DFT results

the (101) scheelite-type strontium molybdate surface in No. 88 was studied in r2SCAN+rVV10, where its surface energy γ equals 0.81 J/m^2.

Within DFT-r2SCAN, HfZr3CN3 in No. 221 is found to have a shear modulus of 175 GPa and a modulus of elasticity of 429 GPa.

Within r2SCANh, Ca16Ge15SiO48 in No. 2 is found to have a net magnetic moment μ of 0.00 μB per atom.

SrTi2O5 in Pmmn was studied in DFT-r2SCAN, where its incompressibility equals 64 GPa.

Within DFT-r2SCAN, the (021) LiIn(CN2)2 surface in No. 60 is found to have a surface energy γ of 0.54 J/m^2.

the (310) antiperovskite La3SnC surface was studied in r2SCAN+rVV10, where its surface energy γ equals 1.07 J/m^2.

Within DFT-r2SCAN, the (21-30) surface of CoSn in P63/mmc is found to have a work function Φ of 4.61 eV.

Within r2SCAN+rVV10, Zr2Se in No. 58 is found to have a net magnetic moment μ of 0.00 μB per atom.

Within DFT-r2SCAN, Pt5GaSi in No. 123 is found to have an E_form of -0.58 eV/atom.

BaNb15N20 in No. 8 was studied in DFT-r2SCAN, where its net magnetic moment μ equals 0.00 μB per atom.

the (011) marcasite-type manganese diantimonide surface in No. 58 was studied in DFT-r2SCAN, where its r2SCAN-calculated hydrogen adsorption energy ΔE_H equals 0.40 eV, its r2SCAN-calculated nitrogen adsorption energy ΔE_N equals 0.23 eV and its r2SCAN-calculated ΔΔE_ads(H − N) equals 0.17 eV.

NaAg3Ga20S32 in No. 121 was studied in DFT-HSE06, where its E_form equals -0.77 eV/atom.

PbTi3O7 in No. 11 was studied in G0W0@r2SCAN, where its theoretical E_g (G0W0) equals 3.70 eV.

zinc-blende GeSi was studied in the study of doping limits (r2SCAN, against HSE06's band edges), where its n-type doping limit (E_CBM − E_F) equals -0.66 eV, its p-type Fermi-level pinning energy above the valence-band maximum equals -1.51 eV and its doping limit (lesser of n-type and p-type) equals -1.51 eV.

Within DFT-r2SCAN, Li2In2SiS6 in No. 9 is found to have a high-frequency dielectric constant ε_∞ (r2SCAN) of 4.79.

KGdCuO3 in No. 12 was studied in r2SCAN+U+rVV10, where its shear modulus equals 52 GPa and its modulus of elasticity equals 132 GPa.